Computed values

compound  symmetry  experiment  theory  result
Ti2NbPd  Fm-3m  -  r2SCAN meta-GGA  density ρ 7.66 g/cm3; formation energy with respect to competing phases 92 meV atom⁻¹; cohesive energy of the solid 5.22 eV per atom; total density of states (TDOS) at EF 1.06 per eV per atom
Pb2Y2O7  Fd-3m  -  r2SCAN meta-GGA  density ρ 7.71 g/cm3; formation energy with respect to competing phases -35 meV atom⁻¹; cohesive energy of the solid 5.39 eV per atom
HfRuGa  P-62m  -  r2SCAN meta-GGA  density ρ 12.02 g/cm3; formation energy with respect to competing phases -26 meV atom⁻¹; cohesive energy of the solid 5.86 eV per atom; total density of states (TDOS) at EF 0.27 per eV per atom
Ag2PbHgTe3S  Cm  -  r²SCAN+rVV10  density ρ 6.82 g/cm3; formation energy with respect to competing phases 140 meV atom⁻¹; cohesive energy of the solid 2.67 eV per atom; total density of states (TDOS) at EF 0.17 per eV per atom
Sr16CrSi7O32  P1  -  r²SCAN0  density ρ 4.61 g/cm3; formation energy with respect to competing phases 2 meV atom⁻¹
Sc4Ga2O9  P21/c  -  r2SCAN meta-GGA  density ρ 4.33 g/cm3; formation energy with respect to competing phases 92 meV atom⁻¹; cohesive energy of the solid 6.33 eV per atom
Cu3(AsO4)2  P-1  Cu3(AsO4)2 (lammerite, P21/c): density 5.18 g/cm³  r2SCAN meta-GGA  density ρ 5.04 g/cm3; cohesive energy of the solid 4.17 eV per atom
BaNdCuTe3  Cmcm  -  r2SCAN meta-GGA  density ρ 6.12 g/cm3; formation energy with respect to competing phases -32 meV atom⁻¹
Nb6RuZn  Pm-3  -  r2SCAN meta-GGA  density ρ 8.84 g/cm3; formation energy with respect to competing phases 12 meV atom⁻¹; cohesive energy of the solid 5.96 eV per atom; total density of states (TDOS) at EF 0.56 per eV per atom
TiSi29N40  Pm  -  r2SCAN meta-GGA  density ρ 3.21 g/cm3; formation energy with respect to competing phases 15 meV atom⁻¹; cohesive energy of the solid 6.02 eV per atom
ZnGa  Cmcm  -  revTPSS  density ρ 7.18 g/cm3; total density of states (TDOS) at EF 0.28 per eV per atom
rock salt indium(III) antimonide  -  InSb (F-43m): cohesive energy 128.5 kcal/mol; InSb (cubic -43m, F-43m): density 5770 kg/m³  r²SCAN+rVV10  density ρ 7.08 g/cm3; formation energy with respect to competing phases 145 meV atom⁻¹; cohesive energy of the solid 2.78 eV per atom; total density of states (TDOS) at EF 0.59 per eV per atom
La5Ru19Sb12  P-62m  -  r2SCAN meta-GGA  density ρ 9.68 g/cm3; formation energy with respect to competing phases 179 meV atom⁻¹; cohesive energy of the solid 5.05 eV per atom; total density of states (TDOS) at EF 0.70 per eV per atom
neodymium zirconate  Fd-3m  density 6270 kg/m³  r²SCAN+rVV10  density ρ 6.35 g/cm3; formation energy with respect to competing phases -28 meV atom⁻¹
Mg2InSbO6  R3  Mg2InSbO6 (rhombohedral Mg3TeO6 type, R-3): density 5.43 g/cm³ (X-ray density)  r2SCAN meta-GGA  density ρ 5.65 g/cm3; formation energy with respect to competing phases -3 meV atom⁻¹; cohesive energy of the solid 4.79 eV per atom
NiSbS3  C2/m  -  r2SCAN meta-GGA  density ρ 4.46 g/cm3; formation energy with respect to competing phases 236 meV atom⁻¹; cohesive energy of the solid 3.36 eV per atom